Calculated properties

AgCrHf (space group P4/nmm) by r2SCAN → ρ 11.28 g/cc, average nearest-neighbor distance 2.705 Å, a 2.965 Å, lattice constant c 11.33 Å, mean Cr-site bond distance (CN = 14) 2.846 Å
ordered SrSe0.75S0.25 (space group Pm-3m) by HSE06 → calculated energy band gap 3.19 eV
BaNaAuF6 (space group C2) by r2SCAN-L (remark: doubtful: it includes the strain energy of another functional's geometry) → ΔH_f -2.40 eV per atom
CGe4SiSn2 (space group Fmm2), uniaxial [001] strain of +0.8% by HSE06 (remark: without LO-TO splitting) → highest optical phonon frequency at Γ 571 cm-1
tetragonal PbTiO3 (space group P4mm), +3% biaxial strain in the (100) plane by TASK → calculated energy band gap 2.75 eV
Rb2KInBr4 (space group P2/m), +1% uniaxial strain along [001] by r2SCAN → strain energy E_s 0.154 meV atom⁻¹, uniaxial stress (tension positive) 0.129 GPa
Lu2Ge2O7 (space group C2/m) by r2SCAN+D3(BJ) → electron effective mass 0.41 m₀
Ag2BGaS3Se (space group P1) by PET-OMAD-S (machine-learned potential) → speed of sound (shear waves, polycrystal) 2.086 km/s, θ_D from the mean sound velocity 262.2 K
TaTi3Si4 (space group Pm) by SevenNet-l3i5 (machine-learned potential) → ΔH_f -0.72 eV per atom
TiNbMoCu (space group F-43m), +1% biaxial strain in the (001) plane by HSE06 → wavenumber of the lowest-lying optical phonon at the Brillouin zone centre (negative if imaginary) 171.1 cm-1
AgAlPtW (space group F-43m) by BLYP → DOS within ~0.2 eV of E_F 1.280 states/eV per atom, average band velocity magnitude at E_F 1.828 10⁵ m/s
SnGe3C2 (space group P3m1), +1.6% biaxial strain in the (0001) plane, other dimensions held by LDA → DOS within ~0.2 eV of E_F 0.112 states/eV per atom
AgSSb (space group C2/m), pressure: 4.5 GPa by HSEsol → atomic volume 21.1 Å^3/atom
Cs3PS3 (space group R3m), -1.5% uniaxial strain along [1-100] by TM → strain energy E_s 0.580 meV atom⁻¹, uniaxial stress (tension positive) -0.352 GPa
ordered Mg0.25Cd0.25Zn0.5S (space group P-42m) by r2SCAN (remark: without LO-TO splitting) → highest optical phonon frequency at Γ 357 cm-1
ordered Mg1.5Zn0.5SiO4 (space group Cm), uniaxial ε_[001] = +3%, ε_⊥ = 0 by MACE-MPA-0 (machine-learned potential) (remark: without LO-TO splitting) → highest optical phonon frequency at Γ 766 cm-1